## ZnInGaO4 (P21/m), (010) surface
r²SCAN+rVV10 results
semilocal ionisation energy: 5.79 eV
semilocal electron affinity: 4.13 eV

## Al2CS (R-3m), (0001) surface
r²SCAN+rVV10 results
semilocal ionisation energy: 5.87 eV
semilocal electron affinity: 3.09 eV